Computed values

InGeAsSe (space group R3m), temperature: 300, bands: hse06, carriers: electrons, doping: 19 by AMSET without the carriers' screening of phonons (r2SCAN's bands fitted to HSE06's, with spin-orbit coupling) => AMSET-predicted Seebeck coefficient α at 300 K for 10¹⁹ cm⁻³ electron doping -236 μV K⁻¹, maximum n-type power factor at 300 K (AMSET) 22.0 μW/(cm K²), n-type PF_max at 300 K (AMSET, best axis) 22.6 μW/(cm K²), ratio of the maximum n-type power factor along the best axis to the worst-axis power factor at the same carrier concentration (AMSET, 300 K) 1.0, maximum n-type thermoelectric figure of merit at 300 K for an assumed κ_L 0.50
Ag2BeGeTe4 (space group I-4), temperature: 300, bands: hse06, carriers: electrons, doping: 19 by AMSET without the carriers' screening of phonons (r2SCAN's bands fitted to HSE06's, with spin-orbit coupling) => AMSET-predicted Seebeck coefficient α at 300 K for 10¹⁹ cm⁻³ electron doping -214 μV K⁻¹, maximum n-type power factor at 300 K (AMSET) 13.6 μW/(cm K²), n-type PF_max at 300 K (AMSET, best axis) 14.3 μW/(cm K²), ratio of the maximum n-type power factor along the best axis to the worst-axis power factor at the same carrier concentration (AMSET, 300 K) 1.2, maximum n-type thermoelectric figure of merit at 300 K for an assumed κ_L 0.34